HfMo3S8 (P-6m2, hexagonal), constrained to the TiMo3S8 lattice
functional: GFN1-xTB (tight binding)
remark: doubtful: it relaxed to a cell whose proportions differ from the given one's by over 8%
calculated smallest direct gap: 0.924 eV

NiO (R-3m), -1.5% biaxial strain in the (0001) plane
functional: rigid-ion Morse (force field)
energy relative to the unstrained cell: 5.207 meV/atom
mean in-plane stress, positive in tension: -6.199 GPa